First-principles data

clean (0001) surface of ruthenium, reaction [C2H3O2]* + AlMe3 → Me* + [C2H3O2]AlMe2* (AlMe3 = trimethylaluminium) at a full inhibitor layer of acetic acid (bound by AcOH → C2H3O2* + ½ H2; 7.6 per nm²), cell footprint 1.57 nm², gas pressure set to 10 Pa | transition-state theory on optB88-vdW//r2SCAN+rVV10 (remark: not checked against measurements; a chelated product may be lower; with estimated vibrations) | common logarithm of the rate coefficient for the reverse process (per second) at 250 °C: -4.3